Simulation summary

Ca6N3Br2F (space group No. 164) by DFT-r2SCAN -> principal component of the electric field gradient at the bromine site 11.2 ×10²¹ V/m², Br quadrupolar asymmetry parameter ηQ 0.00, absolute value of the nuclear quadrupole coupling constant of bromine 83.9 MHz, highest-frequency Br NQR line 42.0 MHz, principal component of the electric field gradient at the fluorine site -1.78 ×10²¹ V/m², F quadrupolar asymmetry parameter ηQ 0.00
Ni5CuS8 (space group No. 216) by DFT-r2SCAN -> principal component of the electric field gradient at the copper site 0.00 ×10²¹ V/m²
Cd2CuRb3Cl9 (space group No. 12) by r²SCAN+U+rVV10 -> principal component of the electric field gradient at the copper site -17.0 ×10²¹ V/m², Cu quadrupolar asymmetry parameter ηQ 0.01, absolute value of the nuclear quadrupole coupling constant of copper 90.5 MHz, highest-frequency Cu NQR line 45.2 MHz, principal component of the electric field gradient at the cadmium site -5.08 ×10²¹ V/m², Cd quadrupolar asymmetry parameter ηQ 0.17
C14H12BNO8 (space group P-1) by r²SCAN+rVV10 -> principal component of the electric field gradient at the boron site 2.94 ×10²¹ V/m², B quadrupolar asymmetry parameter ηQ 0.19, absolute value of the nuclear quadrupole coupling constant of boron 2.89 MHz, highest-frequency B NQR line 1.45 MHz, principal component of the electric field gradient at the nitrogen site -2.36 ×10²¹ V/m², N quadrupolar asymmetry parameter ηQ 0.75
Hf2AgZn3 (space group Fmmm) by DFT-r2SCAN -> principal component of the electric field gradient at the silver site 10.9 ×10²¹ V/m², Ag quadrupolar asymmetry parameter ηQ 0.04
ThBaTl2Br8 (space group No. 47) by r²SCAN+rVV10 -> principal component of the electric field gradient at the thallium site 5.47 ×10²¹ V/m², Tl quadrupolar asymmetry parameter ηQ 0.06, principal component of the electric field gradient at the barium site -5.57 ×10²¹ V/m², Ba quadrupolar asymmetry parameter ηQ 0.99, absolute value of the nuclear quadrupole coupling constant of barium 31.8 MHz, highest-frequency Ba NQR line 18.3 MHz
MoAcO4 (space group No. 88) by r²SCAN+U -> principal component of the electric field gradient at the actinium site -6.86 ×10²¹ V/m², Ac quadrupolar asymmetry parameter ηQ 0.01, principal component of the electric field gradient at the molybdenum site -3.46 ×10²¹ V/m², Mo quadrupolar asymmetry parameter ηQ 0.02, absolute value of the nuclear quadrupole coupling constant of molybdenum 1.84 MHz, highest-frequency Mo NQR line 0.552 MHz
Sc3P2S (space group No. 164) by DFT-r2SCAN -> principal component of the electric field gradient at the phosphorus site 0.30 ×10²¹ V/m², P quadrupolar asymmetry parameter ηQ 0.00, principal component of the electric field gradient at the sulfur site -0.55 ×10²¹ V/m², S quadrupolar asymmetry parameter ηQ 0.00, absolute value of the nuclear quadrupole coupling constant of sulfur 0.922 MHz, highest-frequency S NQR line 0.461 MHz
Ho2LaRb3Se6 (space group No. 12) by r²SCAN+rVV10 -> principal component of the electric field gradient at the lanthanum site 5.21 ×10²¹ V/m², La quadrupolar asymmetry parameter ηQ 0.04, absolute value of the nuclear quadrupole coupling constant of lanthanum 25.9 MHz, highest-frequency La NQR line 5.56 MHz
C13H15NO5S (space group P-1) by r²SCAN+rVV10 -> principal component of the electric field gradient at the nitrogen site -11.5 ×10²¹ V/m², N quadrupolar asymmetry parameter ηQ 0.08, absolute value of the nuclear quadrupole coupling constant of nitrogen 5.67 MHz, highest-frequency N NQR line 4.37 MHz, principal component of the electric field gradient at the sulfur site 3.90 ×10²¹ V/m², S quadrupolar asymmetry parameter ηQ 0.08
CuPd3Ba2Ge4 (space group No. 115) by DFT-r2SCAN -> principal component of the electric field gradient at the barium site 1.38 ×10²¹ V/m², Ba quadrupolar asymmetry parameter ηQ 0.50, absolute value of the nuclear quadrupole coupling constant of barium 7.90 MHz, highest-frequency Ba NQR line 4.11 MHz, principal component of the electric field gradient at the copper site 1.33 ×10²¹ V/m², Cu quadrupolar asymmetry parameter ηQ 0.00
PdAcNaO3 (space group No. 71) by DFT-r2SCAN -> principal component of the electric field gradient at the sodium site 1.01 ×10²¹ V/m², Na quadrupolar asymmetry parameter ηQ 0.66, absolute value of the nuclear quadrupole coupling constant of sodium 2.54 MHz, highest-frequency Na NQR line 1.36 MHz, principal component of the electric field gradient at the actinium site -11.8 ×10²¹ V/m², Ac quadrupolar asymmetry parameter ηQ 0.24